Simulation summary

| formula | symmetry | case | method | remark | result | lab value |
|---|---|---|---|---|---|---|
| Nb2RuSi2 | C2/m | - | B3PW91 | doubtful | calculated widest gap near the Fermi level 0.637 eV; calculated gap between filled and empty levels 0.637 eV | - |
| Pb4SeTe3 | Pmmm, #47 | - | AM05 | - | calculated widest gap near the Fermi level 0.392 eV; calculated gap between filled and empty levels 0.392 eV | - |
| Al5GaIn2N8 | Cm, #8 | neutral V_{N} (site 3 of 8), 32-atom cell | B3LYP | doubtful | calculated widest gap near the Fermi level 2.873 eV; net spin moment of the cell 0.500 μB; largest spin moment on one atom 0.036 μB | - |
| AlIn3P3As | Pmm2, #25 | - | DFT-HSE06 | - | calculated widest gap near the Fermi level 1.510 eV; calculated gap between filled and empty levels 1.510 eV | - |
| Al2CaO4 | P21/m, #11 | vanadium substituting for calcium, 1 in 4 | DFT-r2SCAN | doubtful | calculated widest gap near the Fermi level 2.398 eV | - |
| Zr3Y4O12 | P-1, #2 | P_{O} (site 1 of 6), 1 in 24 | revPBE0 | doubtful | calculated widest gap near the Fermi level 2.478 eV | - |
| ScGe2TaO8 | I-4, #82 | neutral V_{O} (site 2 of 2), 24-atom cell | DFT-HSE06 | - | calculated widest gap near the Fermi level 3.430 eV; calculated gap between filled and empty levels 3.430 eV | - |
| kesterite SnZnCu2Se4 | - | Li_{Sn}, 1 in 5 | r2SCAN+D3(BJ)-ATM | - | calculated widest gap near the Fermi level 0.262 eV; calculated gap between filled and empty levels 0.000 eV | undoped SnZnCu2Se4 (tetragonal, I-4): band gap 1.0 eV |
| alpha-cristobalite SiO2 | P41212 | neutral O vacancy, 24-atom cell | GW (G₀W₀@r2SCAN) | - | calculated widest gap near the Fermi level 8.521 eV; calculated gap between filled and empty levels 8.521 eV | undoped SiO2 (quartz, P3121): band gap 9.0 eV (approximate) |
| K2PdS2 | Immm | Sb substituting for Pd, 1 in 7 | AM05 | doubtful | calculated widest gap near the Fermi level 0.509 eV | - |
| WZnO4 | P2/c, #13 | Ti_{W}, 1 in 4 | DFT-r2SCAN | - | calculated widest gap near the Fermi level 3.026 eV; calculated gap between filled and empty levels 0.000 eV | - |
| BaLaNO | Pmc21 | P substituting for N, 6.25% P | DFT-HSE06 | - | calculated widest gap near the Fermi level 2.067 eV; calculated gap between filled and empty levels 2.067 eV | - |
| Zr2HfS6 | - | Sb_{Hf} in a sheet, 1 in 4 | HSE12s | - | calculated widest gap near the Fermi level 0.975 eV; net spin moment of the cell 1 μB; largest spin moment on one atom 0.194 μB | - |
| K2NiF4-type NiRb2F4 | - | - | AM05 | - | calculated widest gap near the Fermi level 2.087 eV; calculated gap between filled and empty levels 1.148 eV | - |
| CsBC2F8 | P21/m, #11 | O_{F} (site 2 of 5), 1 in 16 | WC | - | calculated widest gap near the Fermi level 5.003 eV; calculated gap between filled and empty levels 1.047 eV | - |
| CsYSnCl6 | P312 | Se substituting for Cl, 16.7% Se | LAK | - | calculated widest gap near the Fermi level 2.557 eV; calculated gap between filled and empty levels 0.663 eV | - |